Calculations on a substitutional sulfur impurity at the iodine site (S_{I}) in orthorhombic RbH2SeI (Pmma) (1 in 8) with LDA yield a M_tot per cell of 1 μ_B and a maximum atom-resolved spin moment of 0.323 μ_B. With LDA, we obtain for the (100) surface of UFe2CSi (Cmcm) (7.3 Å film) a net magnetization of 0.21 Bohr magnetons per atom. With HSE06, we obtain for triclinic W2O3I2Br2 (P1) a calculated band gap of 0.00 eV. With r2SCAN, we obtain for tetragonal Ti2Ag3 (I4/mmm) an atomic volume of 17.2 A^3/atom. Calculations on cubic Ta2VFe (Fm-3m) with r2SCAN yield an atomic volume of 14.6 A^3/atom. Calculations on trigonal NaLiV2S4 (P-3m1) with r2SCAN yield a calculated band gap of 0.48 eV. Calculations on the (010) facet of orthorhombic La2NiGaSi2 (Imm2) (6.3 Å film) with HSE06 yield a calculated band gap of 0.00 eV. With MACE-MPA-0 (machine-learned potential), we obtain for a substitutional silicon impurity at the phosphorus site (Si_{P}) (site 4 of 6) in monoclinic GaAl2P3 (Pm) (1 in 12) a substitutional energy of 1.44 eV. Calculations on a substitutional phosphorus impurity at the sulfur site (P_{S}) in orthorhombic Pd3S (Cmcm) (1 in 8) with BEEF-vdW yield a density of states N(E) averaged over approximately E_F ± 0.4 eV of 0.565 states/eV per atom. Calculations on a neutral antimony-on-manganese antisite defect (Sb_{Mn}) in tetragonal Mn2Ni9Sb (P4/mmm) (48-atom cell, from the pure elements) with PBEsol yield a defect formation enthalpy ΔH_f of -0.31 eV. With PBEsol, we obtain for a thin film exposing the (101) face of Zr2Ge (about 10 Å thick, with Si for the outermost Ge) a density of states N(E) averaged over approximately E_F ± 0.2 eV of 0.815 states/eV per atom. With r2SCAN, we obtain for the (010) surface of In2Te (Cmcm) (19.4 Å film) a density of states N(E) averaged over approximately E_F ± 0.2 eV of 0.325 states/eV per atom. Calculations on a substitutional bismuth impurity at the copper site (Bi_{Cu}) (site 1 of 2) in kesterite-type copper zinc tin sulphide (1 in 10) with HSE06 yield a calculated largest eigenvalue gap in the neighborhood of the Fermi level of 0.950 eV and a calculated E_gap (HOMO-LUMO) of 0.000 eV. Calculations on the (001) surface of CsTlF2 (C2/m) (16.2 Å film) with LDA yield an E_vac − E_VBM of 5.64 eV. Calculations on a (110) film of Co5Pt4 (about 11 Å thick ({100} on the underlying cubic axes), with Cu for the outermost Co) with HSE06 yield an E_vac − E_F of 4.91 eV. Calculations on neutral nitrogen at an interstitial site (N_{i}) in tetragonal RuCo2NiAl4 (P4/mmm) (32-atom cell, from the pure elements) with r2SCAN yield a defect formation enthalpy ΔH_f of 1.46 eV. With PBEsol, we obtain for a substitutional selenium impurity at the chlorine site (Se_{Cl}) in orthorhombic NaCl (common salt) (Immm) (under +0.75% of biaxial strain in the (110) plane, 1 in 16) a M_tot per cell of 0.998 μ_B and a maximum atom-resolved spin moment of 0.481 μ_B. Calculations on half-Heusler TaCoSn (F-43m) with HSE06 (remark: doubtful) yield a harmonic average of the effective mass of holes over crystal directions of 1.149 mₑ. Calculations on a substitutional germanium impurity at the gallium site (Ge_{Ga}) in tetragonal NbPt9Ga2 (P4/mmm) (1 in 4) with r2SCAN yield a density of states N(E) averaged over approximately E_F ± 0.4 eV of 0.377 states/eV per atom. With LDA, we obtain for the (100) surface of Cd4ZnS4Te (I-4m2) (8.3 Å film) (remark: doubtful: it includes the strain energy of another functional's geometry) a surface energy of 0.45 J/m^2. With LDA, we obtain for Al substituting for Si in MoIrSi (Pnma) (1 in 8) a density of states N(E) averaged over approximately E_F ± 0.4 eV of 0.699 states/eV per atom. With r2SCAN, we obtain for the (11-20) facet of hexagonal AuInBi (P6_3mc) (9.0 Å film) a surface energy of 0.32 J/m^2. With rev-vdW-DF2, we obtain for rhombohedral Y8SiTe3Se3 (R-3m) a density of states N(E) averaged over approximately E_F ± 0.4 eV of 0.467 states/eV per atom. With PBEsol, we obtain for the (110) surface of Ti4TaAl5 (P2/m) (7.7 Å film) a surface energy of 2.24 J/m^2.